Calculated properties

CuFeO₃ [R3̄] by HSE -> calculated E_gap 1.53 eV
Ni3In7 [Im-3m] by r²SCAN -> mass per unit volume 8.40 g/cc, decomposition energy (negative if stable) -17 meV atom⁻¹, E_coh per atom 3.25 eV atom⁻¹, density of states at the Fermi level 0.21 per eV per atom
TiCu₄Al [Cmmm] by r²SCAN -> shear elastic modulus 61 GPa, Young's modulus 162 GPa
Ti₂Sn₃O₁₀ [Cmm2] by r²SCAN -> mass per unit volume 5.93 g/cc, decomposition energy (negative if stable) 32 meV atom⁻¹, E_coh per atom 5.59 eV atom⁻¹